Simulation summary

At the PET-OMAD-S+D3(BJ) (machine-learned potential) level, GeSiC<sub>2</sub> (P-6m2) (P = 1.5 GPa) shows an average κ<sub>L</sub> at 300 K of 20.87 W m⁻¹ K⁻¹, a lattice thermal conductivity perpendicular to the c axis at 300 K of 30.43 W m⁻¹ K⁻¹, a c-axis κ<sub>lat</sub> at 300 K of 1.743 W m⁻¹ K⁻¹ and a direction-averaged lattice contribution to the thermal conductivity at 300 K with every element isotopically pure of 21.63 W m⁻¹ K⁻¹.
According to PET-OMAD-S (machine-learned potential), CuRh<sub>2</sub>Ir<sub>2</sub> (Cm) (P = 20 GPa) has a cell volume per atom of 12.6 A^3/atom.
According to PBEsol, Ni4AuIn3 (P4/mmm) has a K<sub>0</sub> of 153 GPa.
According to WC, Mg3CdZn2O6 (P3m1) has a m<sub>e</sub>* of 0.27 m_e.